With HSE06 ΔSCF on r²SCAN+rVV10 geometries, we obtain for a surface Hf atom (bonded to 6 O, and to O of the adsorbate; 1.8 Å below the adsorbate-free surface's top heavy atom) beside intact adsorbed CO2 on monoclinic HfO$_2$(-111) hydroxylated to 2.3 bridged and 2.3 terminal OH groups/nm² (coverage 0.76 × 10¹⁴ cm⁻²) (remark: its lab check passed, but had no case like this; at best metastable, as a reacted form is lower; less sure for a transition metal in a compound) a ΔE$_B$(Hf 4f7/2) relative to the substrate line of 0.23 eV.